Computed values

| formula | symmetry | system | theory | substitution energy [eV] |
|---|---|---|---|---|
| Sb$_{4}$O$_{5}$Cl$_{2}$ | P2$_{1}$/c | Se-on-Cl substitution, substituted fraction x = 1/8 | SevenNet-l3i5 (machine-learned potential) | 1.6 |